First-principles data

AgAu₇CuSn₃ (space group Imm2), +2.4% strain along the [010] axis, no transverse cell relaxation; r2SCAN; N(E) within ~0.4 eV of EF 0.304 states/eV per atom; energy difference ΔE with respect to the unstrained lattice 3.975 meV/atom; longitudinal stress in uniaxial tension (+) or compression (−) 2.683 GPa
CN₂Ti₉Zn₃ (space group P3̄m1); optPBE-vdW; N(E) within ~0.4 eV of EF 0.681 states/eV per atom
Au₆NiV (space group P4/mmm); r2SCAN; N(E) within ~0.4 eV of EF 0.869 states/eV per atom; largest atomic spin magnetic moment 2.618 μ_B
Ce₂Fe₃Ge₉La (space group Fmm2), (001)-plane biaxial strain: +0.5%; PBEsol; N(E) within ~0.4 eV of EF 1.386 states/eV per atom; energy difference ΔE with respect to the unstrained lattice 0.590 meV/atom; average in-plane stress (σxx + σyy)/2 (tensile > 0) 0.977 GPa